Simulation summary

## diffusion of the Al vacancy along the Σ5 (310)[001] symmetric tilt grain boundary in CsCl-type NiAl
RPBE results
remark: not checked against measurements
segregation energy relative to the same defect in bulk NiAl (negative = favourable): -0.73 eV